dissociative attachment of a free electron to TaF3(NH2) (gas phase, products TaF2(NH2)⁻ and F)
functional: CCSD(T)//ωB97X-D3(BJ)
remark: not checked against measurements
thermochemical threshold energy at 0 K: 5.02 eV

cubic magnesium oxide (space group Fm-3m), Bi substitutional on Mg, Δμ_i = 0 for all elements, relative to the elemental phases
functional: r2SCAN with HSE06 band edges
remark: not checked against measurements
formation energy with Fermi level in mid gap: 7.25 eV
most stable charge with Fermi level in mid gap: 1 e

gaseous V(NtBu)(OiPr)3
functional: PBE0-D3(BJ)
V-N distance (centre to ligand): 1.615 Å
V-O distance (centre to ligand): 1.766 Å
intrinsic atomic orbital charge on the central V: 1.38 e
Bader charge on the central V: 2.19 e

F on O's site in amorphous In-Ga-Zn oxide (In:Ga:Zn = 1:3:6), at an O site originally bonded to Zn at 1.93 Å, Zn at 1.98 Å, Zn at 2.00 Å, Zn at 2.11 Å
functional: HSE06 (relaxed in HSE06)
remark: a learned potential made the glass; not checked against measurements; one site in one model
transition level below conduction band (+1/-1): -0.54 eV

Al-doped m-ZrO2 (space group P21/c), 6.25 cat.% Al, with 1.56% compensating and 3.12% uncompensated vacancies on the O sites, fully relaxed, single Zr30Al2O61 SQS
functional: r2SCAN+rVV10
remark: not checked against measurements
energy relative to the polar Pca21 phase: 5.5 meV per formula unit

AlB2-type NbB2 (space group P6/mmm), r2SCAN structure
functional: r2SCAN + Boltzmann transport with a constant mean free path
remark: this method missed its lab check
apparent carrier density from the size of the mean Hall coefficient at 295 K: 5.18 ×10²² cm⁻³
Hall mobility at 295 K per nm of mean free path: 2.00 cm²/(V s)

non-crystalline InGaZnO4, O atom (neighbours Ga at 1.89 Å (which has 4 O), Zn at 1.98 Å (4 O), Zn at 2.15 Å (5 O); H at 2.23 Å; 2.23 Å from the defect) with the most spin in its sphere at interstitial H (charge 0; as H on metal; nearest metals Zn at 1.7 Å, Ga at 2.2 Å, Zn at 2.8 Å, Ga at 2.8 Å and Ga at 3.0 Å)
functional: LAK on r2SCAN geometries
remark: a learned potential made the glass; this form is never the stable one in HSE06
isotropic ¹⁷O hyperfine coupling: -62.0 MHz
principal ¹⁷O hyperfine value (smallest in size): -19.0 MHz
principal ¹⁷O hyperfine value (middle in size): -19.0 MHz
principal ¹⁷O hyperfine value (largest in size): -149 MHz

In-Ga-O in the amorphous phase (In:Ga at. ratio 1:2), Ga atom (bonded to 5 O at 1.85 to 2.02 Å), defect-free quenched configuration #1
functional: r²SCAN
remark: such values missed their lab check; a learned potential made the glass; the sign means little, as η is near 1
quadrupole coupling C_Q of ⁷¹Ga: 10.5 MHz
field-gradient asymmetry η: 0.98

fragmentation of adsorbed Ta(CH3)2 into Ta(CH3) and CH3 adspecies on Si-terminated TaSi2(10-12)
functional: r2SCAN+rVV10//rev-vdW-DF2
remark: this method puts whole depositions too far uphill
reaction energy (each species adsorbed separately): -0.60 eV

dissociation of surface-bound cyclo[CH2CH2CH2CH2CH2CH2] into cyclo[CH2CH2CH2CH2CH2CH]* and H* on Al3Ti(110) terminated by Al
functional: harmonic transition-state theory on RPBE//rev-vdW-DF2
remark: the reactant is unbound in this method, so this means little
log10 of the forward rate constant in s⁻¹ (200 °C): -6.4
log10 of the forward rate constant in s⁻¹ (300 °C): -3.1
log10 of the forward rate constant in s⁻¹ (400 °C): -0.8

scission of AlBr2Cl* into AlBrCl* and Br* on γ-TiAl(110) terminated by Al
functional: rev-vdW-DF2
remark: this method puts whole depositions too far uphill
reaction energy (each species adsorbed separately): 0.07 eV

electron-induced loss of a singly charged oxygen cation from gas-phase WO(OH) leaving neutral W(OH) and 2 free electrons
functional: B2GP-PLYP-D3(BJ)//ωB97X-D3(BJ)
remark: not checked against measurements; a ground state's spin is unsure
thermochemical threshold energy at 0 K: 21.46 eV

amorphous In-Ga-Zn oxide (In:Ga:Zn = 4:1:1), O atom (bonded to 3 In and 1 Zn at 2.01 to 2.27 Å), defect-free, quenched sample 2
functional: r2SCAN with semicore states
remark: such values missed their lab check; a learned potential made the glass
quadrupole coupling C_Q of ¹⁷O: -1.26 MHz

180° domain wall on the (21-30) plane in wurtzite Ga0.630Sc0.370N, stepped IDB* (a kink each 2½ cells), propagating through movement of those kinks, one randomly drawn configuration (216 sites)
functional: r2SCAN+rVV10
mean bond length of Ga (inside a domain): 1.965 Å
mean bond length of Sc (inside a domain): 2.076 Å
mean bond length of Ga (at the wall): 1.967 Å
mean bond length of Sc (at the wall): 2.074 Å

gaseous Rh(C4H6)⁻, anion of: (butadiene)rhodium
functional: ωB97M-V//ωB97X-D3(BJ)
remark: a ground state's spin is unsure
ground-state spin multiplicity: 1

gas-phase reaction Si(CH3)2(N(CH3)2)2 + cyclo[CH2SiH2CH2SiH2] → Si(CH3)2(N(CH3)2)(CH2SiH2CH2SiH2N(CH3)2), second reactant: a molecular model of a carbosilane ring of two Si; surface modeled: a low-k organosilicate
functional: ωB97X-D3(BJ)
Si-N distance (reacting bond in the first reactant): 1.73 Å
Si-N Mayer bond order (reacting bond in the first reactant): 1.09
Hirshfeld charge on the Si in the first reactant: 0.43 e
Si-C distance (reacting bond in the second reactant): 1.89 Å
Si-C Mayer bond order (reacting bond in the second reactant): 1.03
Hirshfeld charge on the Si at the reaction site in the second reactant: 0.34 e